Calculated properties

Formula, Space group, Theory, Remark, Enthalpy of mixing ΔH_mix from the P21 end members GeSiN2O and GeTiN2O [meV per atom]
Ge2TiSiN4O2, "P1, triclinic", HSEsol, doubtful: it includes the strain energy of another functional's geometry, 17.84